PBEsol predicts that the rubidium gold sulfide RbAuS$_2$ (space group #63) has a static dielectric constant of 7.